- Sc-doped wurtzite GaN with Sc on 25% of cation sites, (0001) film, biaxial strain ε = -1%, one Ga36Sc12N48 quasirandom cell, no domain walls: r2SCAN (remark: the same calculation in r2SCAN+rVV10 missed its lab check) piezoelectric charge constant d33,f of a clamped film, perpendicular to the film plane 3.98 pm/V
- vacancy-compensated Sc-doped Pca2₁ HfO2, Sc on 12.5% of cation sites and vacancies on 3.12% of O sites, (111) thin film under 0% epitaxial strain, equal biaxial, one Hf28Sc4O62 SQS supercell, single-domain, Cartesian 1 along the longest lattice vector of the polar cell, 3 along +P with fluorite as the zero of polarization: r2SCAN+rVV10 (remark: not checked against measurements) piezoelectric charge constant d33,f of a clamped film, perpendicular to the film plane -1.83 pm/V
- polar orthorhombic HfO2 with Ce substituting for 6.25% of the cations, (111) thin film under +2% epitaxial strain, equal biaxial, one Hf30Ce2O64 SQS supercell, single-domain, Cartesian 1 along the longest lattice vector of the polar cell, 3 along +P with fluorite as the zero of polarization: r2SCAN+rVV10 (remark: not checked against measurements) piezoelectric charge constant d33,f of a clamped film, perpendicular to the film plane -1.50 pm/V
- wurtzite AlN co-doped with Mg (16.7% of cation sites) and Si (16.7% of cation sites), (0001) film, biaxial strain ε = +1%, one Al32Mg8Si8N48 quasirandom cell, no domain walls: PBEsol (remark: the same calculation in r2SCAN+rVV10 missed its lab check) piezoelectric charge constant d33,f of a clamped film, perpendicular to the film plane 5.85 pm/V
- polar orthorhombic Hf0.5Zr0.5O2 with Ce substituting for 6.25% of the cations, (111) thin film under -3% epitaxial strain, equal biaxial, one Hf15Zr15Ce2O64 SQS supercell, single-domain, Cartesian 1 along the longest lattice vector of the polar cell, 3 along +P with fluorite as the zero of polarization: PBEsol (remark: not checked against measurements) piezoelectric charge constant d33,f of a clamped film, perpendicular to the film plane -5.14 pm/V
- polar orthorhombic ZrO2 with Ti substituting for 12.5% of the cations, (001) thin film under 0% epitaxial strain, equal biaxial, one Zr28Ti4O64 SQS supercell, single-domain, Cartesian 1 along the longest lattice vector of the polar cell, 3 along +P with fluorite as the zero of polarization: LDA (remark: not checked against measurements) piezoelectric charge constant d33,f of a clamped film, perpendicular to the film plane -6.28 pm/V
- vacancy-compensated La-doped Pca2₁ Hf0.5Zr0.5O2, La on 6.25% of cation sites and vacancies on 1.56% of O sites, (001) thin film under +1% epitaxial strain, equal biaxial, one Hf15Zr15La2O63 SQS supercell, single-domain, Cartesian 1 along the longest lattice vector of the polar cell, 3 along +P with fluorite as the zero of polarization: r2SCAN+rVV10 (remark: not checked against measurements) piezoelectric charge constant d33,f of a clamped film, perpendicular to the film plane -5.33 pm/V
- polar orthorhombic (Pca21) Hf0.5Zr0.5O2, (011) thin film under +2% epitaxial strain, equal biaxial, one Hf16Zr16O64 SQS supercell, single-domain, Cartesian 1 along the longest lattice vector of the polar cell, 3 along +P with fluorite as the zero of polarization: r2SCAN+rVV10 (remark: not checked against measurements) piezoelectric charge constant d33,f of a clamped film, perpendicular to the film plane -3.13 pm/V